HSE06+SOC run on monoclinic Cd2S3Zn [#8], substitutional P impurity at the S site (site 5 of 6), 1 out of 18 finished: calculated widest DOS gap near the Fermi level E_F = 1.583 eV, net μ_spin per cell = 0.996 μB, maximum spin magnetic moment on a single atom = 0.243 μB, largest single-atom μ_orb (magnitude) = 0.000 μB
HSE run on TaRh2 [P63/mmc], neutral Rh vacancy (11-fold site), 36-atom cell, Rh-rich (remark: doubtful: it includes the strain energy of another functional's geometry) finished: ΔE_f = 1.54 eV